* gas-phase ion-pair formation e⁻ + ZrCl3(OMe) → ZrCl2(OMe)⁺ + Cl⁻ + e⁻: r2SCAN-D4//ωB97X-D3(BJ) (remark: not checked against measurements) thermodynamic energy threshold E<sub>thr</sub> at 0 K 8.53 eV
* dissociative electron attachment to gas-phase TeF<sub>2</sub> yielding F⁻ and TeF: r2SCAN-D4//ωB97X-D3(BJ) (remark: not checked against measurements) thermodynamic energy threshold E<sub>thr</sub> at 0 K 0.37 eV
* process SiBr<sub>3</sub>I(g) + e⁻ → SiBr<sub>2</sub>I(g) + Br⁺(g) + 2e⁻: r2SCAN-D4//ωB97X-D3(BJ) (remark: not checked against measurements) thermodynamic energy threshold E<sub>thr</sub> at 0 K 15.40 eV
* gas-phase dissociative electron capture by [GeF<sub>4</sub>(py)] producing [GeF<sub>4</sub>]⁻ and neutral pyridine, py: pyridine: B2GP-PLYP-D3(BJ)//ωB97X-D3(BJ) (remark: not checked against measurements) thermodynamic energy threshold E<sub>thr</sub> at 0 K -0.55 eV
* gas-phase dissociative electron attachment e⁻ + RhMe → Rh⁻ + CH3: CCSD(T)//ωB97X-D3(BJ) (remark: not checked against measurements; a ground state's spin is unsure; an atom's spin-orbit lowering may be too small) thermodynamic energy threshold E<sub>thr</sub> at 0 K 1.23 eV
* process GeH<sub>2</sub>Cl(g) + e⁻ → GeHCl(g) + H⁺(g) + 2e⁻: ωB97M-V//ωB97X-D3(BJ) (remark: not checked against measurements) thermodynamic energy threshold E<sub>thr</sub> at 0 K 15.30 eV
* gas-phase YCl<sub>2</sub>⁺ production via e⁻ + Y(SiH<sub>3</sub>)Cl<sub>2</sub> → YCl<sub>2</sub>⁺ + SiH<sub>3</sub> + 2e⁻: PBE0-D3(BJ)//ωB97X-D3(BJ) (remark: not checked against measurements) thermodynamic energy threshold E<sub>thr</sub> at 0 K 8.97 eV
* gas-phase dissociative ionization e⁻ + BMe(NH2)2 → BMe(NH2)⁺ + NH2 + 2 e⁻: CCSD(T)//ωB97X-D3(BJ) (remark: not checked against measurements) thermodynamic energy threshold E<sub>thr</sub> at 0 K 11.55 eV